Computed values

ZrTaCN (space group P3m1)
functional: MACE-MPA-0 (machine-learned potential)
formation energy: -1.08 eV/atom

F<sub>6</sub>K<sub>2</sub>Ti (space group No. 164), (10-10) face, 19.8 Å thick
functional: DFT-PBE
electron affinity: 2.41 eV

ScAg2 (space group I4/mmm), (001) surface, 9.0 Å film
functional: optB88-vdW
surface energy: 1.55 J/m2

AlBNP (space group No. 156), (11-20) face, 6.3 Å thick
functional: rev-vdW-DF2
electron affinity: 3.61 eV

Fe (space group I4/mmm)
functional: DFT-PBE
density of states within about 0.4 eV of the Fermi level: 1.271 states/eV per atom
largest spin moment on one atom: 1.589 μB
experimental value: Fe (fcc, Fm-3m): ordered moment 0.7 μB (for Fe, metastable fcc phase)

W2MoGe2Si4 (space group Fmm2)
functional: DFT-PBEsol
density of states within about 0.2 eV of the Fermi level: 0.123 states/eV per atom
shear modulus (Hill average): 181.9 GPa
Young's modulus (Hill average): 425.2 GPa
Poisson's ratio (Hill average): 0.169
longitudinal speed of sound in a polycrystal: 6.894 km/s
transverse speed of sound in a polycrystal: 4.352 km/s

AsPdSe (space group No. 198), (110) face, 8.6 Å thick
functional: r2SCAN+rVV10
work function: 5.21 eV

L12 LaPd3 (space group Pm-3m), (111) surface, 9.6 Å film
functional: DFT (r2SCAN)
remark: doubtful: it includes the strain energy of another functional's geometry
surface energy: 1.17 J/m2